DFT results

crystal	system	theory	remark	initial-state ΔBE(Ga 1s) vs. the Ga mean in the defect-free film [eV]	initial-state Ga 1s core-level shift (CLS) from the same atom's binding energy in the pristine structure [eV]
InGaZnO4 quenched into the amorphous state at 270 K ps⁻¹	Ga atom (bonded to 5 O; 3.78 Å from the defect) at an O vacancy holding one H (charge +1; as H on metal; the missing O was bonded to 2 In and 2 Ga; nearest metals Ga at 1.9 Å, In at 2.2 Å, Ga at 2.6 Å, In at 2.8 Å and In at 3.5 Å)	DFT-r2SCAN	not checked against measurements; a learned potential made the glass; without the cell's charged background, about 0.2 eV higher per unit of positive charge; with the core hole its sign may differ	-0.14	-0.28